Q: What does a mean-field microkinetic model on RPBE//rev-vdW-DF2 (worse than guessing on published processes) give for thermal atomic layer deposition of RhSi from [RhCl(CO)2]2 and then SiH3Cl on the silicon-terminated RhSi(011) surface (MnP structure, b < a < c) (doses: 10 Pa for 2 s then 100 Pa for 10 s, with 5 s purges) (remark: this model missed its lab check; growth from the precursor alone may be false; the model has no sink for the precursor's carbon, so any that stays limits growth; some by-products' volatility is assumed; saturation is unsure, as dense layers rebuild the surface; self-limited growth; the amount may depend on the film's assumed reach)?
A: The net Rh growth per cycle at 200 °C is 2.8 atoms/nm², the net Si growth per cycle at 200 °C is 2.1 atoms/nm², the net Rh growth per cycle at 300 °C is 7.5 atoms/nm², the net Si growth per cycle at 300 °C is 7.6 atoms/nm², the net Rh growth per cycle at 400 °C is 14 atoms/nm² and the net Si growth per cycle at 400 °C is 15 atoms/nm².

Q: What does a mean-field microkinetic model on RPBE//rev-vdW-DF2 (worse than guessing on published processes) give for Rh-on-Rh(111) thermal ALD (CpRh(cod) → O2 → H2) (doses: 10 Pa for 2 s then 100 Pa for 10 s then 100 Pa for 10 s, with 5 s purges, cod: 1,5-cyclooctadiene) (remark: this model missed its lab check; the model has no sink for the precursor's carbon, so any that stays limits growth; no growth of Rh; that may be false, as this functional puts deposition too far uphill)?
A: The net Rh growth per cycle at 100 °C is 0.00 atoms/nm², the net Rh growth per cycle at 200 °C is 0.00 atoms/nm² and the net Rh growth per cycle at 300 °C is 0.00 atoms/nm².